CaF2 in P42/mnm / AFQMC / E_coh per atom: 5.331 eV/atom [experiment: CaF2 (Fm-3m): cohesive energy 1548 kJ/mol, or 5.348 eV per atom (enthalpy of atomization)]
Li7AgO4 in P-43m / AFQMC / E_coh per atom: 3.778 eV/atom
ZnS in R-3m / AFQMC / E_coh per atom: 3.053 eV/atom [experiment: ZnS (β, F-43m): cohesive energy 3.17 eV per atom (298 K)]
BaSnN2 in I-42d / AFQMC / E_coh per atom: 4.197 eV/atom
GeSH2 in Cm / AFQMC / E_coh per atom: 3.022 eV/atom
CsLi2F3 in I4/mmm / AFQMC / E_coh per atom: 4.168 eV/atom
Rb4KH5 in R-3m / AFQMC / E_coh per atom: 1.805 eV/atom
BaO2 in Immm / AFQMC / E_coh per atom: 4.466 eV/atom
Mg2GeSiN4 in I-4 / AFQMC / E_coh per atom: 4.931 eV/atom
AlSb in F-43m / AFQMC / E_coh per atom: 3.480 eV/atom [experiment: cohesive energy 165 kcal/mol (zincblende)]
GeSi4C5 in I-4 / AFQMC / E_coh per atom: 6.290 eV/atom
HSbS2 in C2/m / AFQMC / E_coh per atom: 3.007 eV/atom
SrC2-II / AFQMC / E_coh per atom: 5.739 eV/atom
Ga2SbP in P-4m2 / AFQMC / E_coh per atom: 3.340 eV/atom
zinc-blende GaP / AFQMC / E_coh per atom: 3.758 eV/atom [experiment: cohesive energy 165.6 kcal/mol (298 K)]